OH-terminated anatase TiO2(001) (4.7 terminal OH nm⁻²), surface O atom (bonded to O and 3 Ti; 1.8 Å below the adsorbate-free surface's top heavy atom) beside reacted F2 (split into 2 × F (on Ti)), coverage 0.78 per nm² / HSE06 ΔSCF on r2SCAN+rVV10 geometries (remark: its lab check passed, but had no case like this; the real surface's full reconstruction is left out; other products may be lower; less sure, as electrons probably drifted into a level that the hole pulls down) / BE(O 1s) relative to E_vac of the surface prior to adsorption (single-line experimental calibration) 538.76 eV / O 1s core-level shift with respect to the substrate line 3.00 eV
hydroxylated monoclinic HfO2(001) surface (7.6 bridging OH/nm²), O atom (in MoO2; bonded to Mo, and to Hf of the surface) of the adsorbed product of the step O-H* + O-MoO2Cl* → (O)2MoO2* + HCl (earlier: MoO2Cl2 binds at O-H and loses Cl as HCl), coverage 0.95 per nm² / r2SCAN ΔSCF on r2SCAN+rVV10 geometries (remark: its lab check passed, but had no case like this; the product may have lower forms) / BE(O 1s) relative to E_vac of the surface prior to adsorption (single-line experimental calibration) 535.61 eV / O 1s core-level shift with respect to the substrate line 0.31 eV / initial-state term of ΔE_B(O 1s) relative to the substrate line 0.51 eV / final-state contribution to the O 1s core-level shift relative to the substrate peak -0.20 eV
hydroxylated α-Al2O3(0001), with 5.1 terminal OH and 5.1 bridging OH per nm², surface O atom (bonded to 2 H and Al; donating an H bond to O; 0.3 Å below the adsorbate-free surface's top heavy atom) beside reacted SiMe3Cl (split into C3H9Si (on O) and Cl (on Al)), coverage 0.73 per nm² / r2SCAN ΔSCF on r2SCAN+rVV10 geometries (remark: its lab check passed, but had no case like this; other products may be lower) / BE(O 1s) relative to E_vac of the surface prior to adsorption (single-line experimental calibration) 539.46 eV / O 1s core-level shift with respect to the substrate line 2.94 eV / initial-state term of ΔE_B(O 1s) relative to the substrate line 1.94 eV / final-state contribution to the O 1s core-level shift relative to the substrate peak 1.00 eV
amorphous SiO2 between Ru(0001) electrodes with 1.1 more O per nm², O atom (bonded to 1 Si at 1.66 Å, 1 Al at 1.88 Å and 1 Ru at 2.20 Å; bonded to the added Al; 1.6 Å into the amorphous SiO2 from the electrode's outer plane) at Al on Ru's site (in the electrode's outer plane) in a stack / r2SCAN ΔSCF (remark: atoms' shifts narrowly missed their lab check; one small model of the interface; the oxide's binding energies are probably too high) / Fermi-level-referenced O 1s binding energy (calibrated with one measured line) 530.80 eV